Compound  Space group  System  Method  Result
K2GeAs2(130) surface  Ibam  -  r2SCAN+rVV10  surface energy 0.34 J/m2
Ta3MoS8  Cm  -  r2SCAN+rVV10  energy of formation -1.15 eV/atom
Al2Se3  Cc  (010) surface  r2SCAN meta-GGA  ionization energy 5.95 eV
monoclinic gallium sesquisulfide  Cc  temperature: 300  Boltzmann equation in the hybrid HSE06  mean lattice thermal conductivity at 300 K by the Boltzmann equation in HSE06 7.59 W/(m K); lattice thermal conductivity in its worst direction at 300 K by the Boltzmann equation in HSE06 6.05 W/(m K); ratio of the best direction's lattice thermal conductivity to the worst's at 300 K by the Boltzmann equation in HSE06 1.68; mean width of the phonons, as a share of their frequency, at 300 K by the Boltzmann equation in HSE06 1.12 %; share of the lattice thermal conductivity that is tunnelling between modes at 300 K by the Boltzmann equation in HSE06 1.30 %
Sc3PdGa3  Cmcm  -  r2SCAN meta-GGA  bulk modulus 96 GPa
Ag2CuGaO4  P2/m  -  r2SCAN+U  largest atomic moment 0.94 μB; magnetisation 0.00 T; lead of parallel spins over the best other order -34 meV per magnetic atom
AgCdGaTe3  I-42d  temperature: 300  Boltzmann equation in r2SCAN+rVV10  mean lattice thermal conductivity at 300 K by the Boltzmann equation in r2SCAN 1.55 W/(m K); lattice thermal conductivity in r2SCAN with dispersion forces at 300 K in the worst direction 1.39 W/(m K); ratio of the lattice thermal conductivity in r2SCAN with dispersion forces at 300 K in the best direction to that in the worst 1.18; mean width of the phonons, as a share of their frequency, in r2SCAN with dispersion forces at 300 K 3.3 %; share of the lattice thermal conductivity that is tunnelling between modes at 300 K by the Boltzmann equation in r2SCAN 9.23 %
copper metavanadate  P-1  -  DFT (PBEsol)  density 3.81 g/cm³; energy above competing phases -8 meV/atom